Formula	Case	Functional	Remark	Stable charge state q for E_F anywhere in the InAs band gap [e]
interstitial hydrogen near the interface of an Al₂O₃ layer on In-terminated InAs(001)	7.1 Å into the InAs from interface 1, the upper cation-terminated (001) face of InAs against Al2O3, bonded to 1 As at charge +1, bonded to 1 In at charge -1	r2SCAN	one site in one model; shallow levels aren't counted	1